β-gallium sesquioxide [C2/m, No. 12], Ca(Ga)-In(Ga), charge 0, spin 1/2, on the Ga site with 6 O at a mean 2.00 Å and the Ga site with 6 O at a mean 2.00 Å, about C1 symmetry, nucleus: Ca with 6 O at 2.14 to 2.32 Å, part of the defect, 2.32 Å from the atom with the most spin
functional: HSE06
remark: the isotropic part lacks core polarization
isotropic ⁴³Ca hyperfine coupling a: 2.20 MHz
anisotropic ⁴³Ca hyperfine constant b (A∥ = a + 2b): -0.44 MHz

surface-bound CH2OH on (210)-oriented HfSi (silicon termination, axial lengths b < c < a)
functional: optB88-vdW//rev-vdW-DF2
remark: the same calculation in rev-vdW-DF2 missed its lab check
ΔE_form with CH4, H2O and H2 gases as the energy reference: 0.90 eV